DFT results

Calculations on a (001)-oriented WCr surface [Imma, orthorhombic] (17.0 Å slab) with hybrid DFT (HSE06) yield an electronic density of states near the Fermi level (within about 0.2 eV) of 0.414 states/eV per atom.
Calculations on a (112̄0)-oriented Ti₃VC₂Sb₂ surface [P3m1, trigonal] (4.8 Å slab) with hybrid DFT (HSE06) yield an electronic density of states near the Fermi level (within about 0.2 eV) of 0.335 states/eV per atom.
With vdW-DF-C09, we obtain for ScNi2Ge2 [I4/mmm] an electronic density of states near the Fermi level (within about 0.2 eV) of 0.755 states/eV per atom.
With HSE03, we obtain for a (112̄0)-oriented RbPdF₆ surface [R3̄m, rhombohedral] (7.7 Å slab) (remark: doubtful: the cells may be in different spin or electronic states, so their differences needn't come from the stated change) an electronic density of states near the Fermi level (within about 0.2 eV) of 0.558 states/eV per atom.
Calculations on a (100)-oriented HfPtPd₂ surface [I4/mmm, tetragonal] (4.0 Å slab) with r²SCAN+D3(BJ) yield an electronic density of states near the Fermi level (within about 0.2 eV) of 0.391 states/eV per atom.
With DFT (r2SCAN), we obtain for the (001) surface of Ir2Rh [Immm] (16.2 Å film) an electronic density of states near the Fermi level (within about 0.2 eV) of 1.249 states/eV per atom.
With SG4, we obtain for Sc₃Pt₂In [P4/mmm, tetragonal] an electronic density of states near the Fermi level (within about 0.2 eV) of 0.697 states/eV per atom.
With BLYP, we obtain for a (101̄0)-oriented MoPd₂Au₂ surface [P3̄m1, trigonal] (7.2 Å slab) an electronic density of states near the Fermi level (within about 0.2 eV) of 0.787 states/eV per atom.
Calculations on a (101)-oriented CoIn₂ surface [I4/mcm, tetragonal] (10.5 Å slab) with TASK (remark: doubtful) yield an electronic density of states near the Fermi level (within about 0.2 eV) of 0.568 states/eV per atom.
Calculations on In₂GaP₂As [P3̄m1, trigonal] with DFT-PBEsol yield an electronic density of states near the Fermi level (within about 0.2 eV) of 0.468 states/eV per atom, a Hill shear modulus of 32.69 GPa, an E_VRH of 86.72 GPa, a C11 of 122.1 GPa, a C12 of 62.80 GPa and a C13 of 65.42 GPa.
Calculations on a (110)-oriented NbRh₄Al₅ surface [P4/mmm, tetragonal] (4.2 Å slab) with r²SCAN+D3(BJ) (remark: doubtful: the k-mesh, or the interpolation on it, may be too coarse) yield an electronic density of states near the Fermi level (within about 0.2 eV) of 0.430 states/eV per atom.
Calculations on a (010)-oriented RuCuO₄ surface [P2₁/c, monoclinic] (8.7 Å slab) with DFT-PBEsol yield an electronic density of states near the Fermi level (within about 0.2 eV) of 0.563 states/eV per atom.
With hybrid DFT (HSE06), we obtain for a (110)-oriented RuB surface [I4₁md, tetragonal] (7.0 Å slab) an electronic density of states near the Fermi level (within about 0.2 eV) of 0.354 states/eV per atom.
With WC, we obtain for a (001) film of CaPd2Sn (about 11 Å thick (on the ordered crystal's own axes), with Cd for the outermost Ca) an electronic density of states near the Fermi level (within about 0.2 eV) of 0.493 states/eV per atom.
Calculations on a (001)-oriented V₂Mo₅ surface [C2/m, monoclinic] (13.6 Å slab) with hybrid DFT (HSE06) yield an electronic density of states near the Fermi level (within about 0.2 eV) of 0.508 states/eV per atom.
Calculations on a (112̄0)-oriented CoNi₂Cu surface [R3̄m, rhombohedral] (6.2 Å slab) with r²SCAN+rVV10 yield an electronic density of states near the Fermi level (within about 0.2 eV) of 0.821 states/eV per atom, a spin polarization near the Fermi level of -67.33 % and a largest single-site spin moment (m_max) of 2.133 μB.